Simulation summary

## ScRuPb2O6 (space group P21/c), neutral Sc vacancy, 40-atom cell
DFT (LDA) results
remark: not the ground state
DOS within ~0.4 eV of EF: 0.516 states/eV per atom
M_tot per cell: 0.014 Bohr magnetons
highest spin moment of any atom: 0.010 Bohr magnetons

## Au5SnY6 (space group Cmmm)
vdW-DF2 results
DOS within ~0.4 eV of EF: 0.810 states/eV per atom

## beta-ZrSi (space group Cmcm), Ga substituting for Si, 1 in 12
DFT-PBEsol results
DOS within ~0.4 eV of EF: 0.317 states/eV per atom

## N5TaW4 (space group Cm), neutral Ta-on-W antisite defect (site 1 of 2), 30-atom simulation cell
DFT-r2SCAN results
DOS within ~0.4 eV of EF: 0.421 states/eV per atom